Simulation summary

orthorhombic Pt₂SiGe (Pmc2₁), -0.75% uniaxial strain along [100] | GGA-PBE | lattice parameter along the a axis 3.657 angstrom | unit-cell edge length b 6.131 angstrom | unit-cell parameter c 5.757 angstrom | ρ_calc 12.63 g/cc | avg. NN distance r_NN 2.457 angstrom | shortest Si–X distance (X in the first shell) 2.416 angstrom